DFT results

We ran DFT (PBEsol) on tetragonal Sr2NiSeO6 (I4/m) (same cell size and shape as Sr2NiTeO6) and found that its largest spin moment on one atom is 1.482 μB.